Simulation summary

Calculations on KLi₂AsBr₆ [R3̄] with DFT (PBEsol) yield a lowest optical phonon at the zone centre (negative if imaginary) of 57.11 cm⁻¹. With r2SCAN meta-GGA, we obtain for cubic TiMn$_{2}$Sb [Fm$\bar{3}$m, No. 225] (remark: doubtful) a lowest optical phonon at the zone centre (negative if imaginary) of 158.6 cm⁻¹.